Calculated properties

At the PET-OMAD-S (machine-learned potential) level, Mg3N2 [R-3c] shows a cell volume per atom of 12.1 A^3/atom.

According to PET-OMat-S+D3(BJ) (machine-learned potential), In2IBr [P-1] (remark: without LO-TO splitting) has a maximum zone-center phonon frequency (no LO-TO splitting) of 198 1/cm.

At the HSE06 hybrid DFT level, Ba3As2 [P-3m1] shows a ΔH_f of -1.25 eV/atom.

According to r2SCAN meta-GGA, ZrNbAs [I4/mmm] (same cell size and shape as ZrNbSb) (remark: without LO-TO splitting) has a maximum zone-center phonon frequency (no LO-TO splitting) of 218 1/cm.